Simulation summary

VASP (rev-vdW-DF2) run on STF-type SiO2 at 380 K and 1 bar, 5% Cl2 in N2, emptied to 0.02 bar finished: working capacity = 0.152 mmol/g
VASP (PBE-D3) run on ATO-type AlPO4 at 325 K and 4 bar, 10% CF4 in N2, emptied to 0.02 bar finished: working capacity = 0.186 mmol/g, proportion of the adsorbed gas released = 77.7 %
Our DFT code (rVV10) run on LAU-type SiGeO4 (258 K, 3 bar), Kr/Ar mixture with 10% Kr, desorption pressure 0.02 bar finished: working capacity = 0.369 mmol/g